Simulation summary

r²SCAN predicts that tetragonal LaOsSi3 [I4mm, #107] has an a-axis plasma energy of 3.6 eV and a plasma energy along the c axis of 5.0 eV.
r²SCAN predicts that M'-TmTaO4 has a specific heat at constant volume at 298 K of 0.273 J/g·K.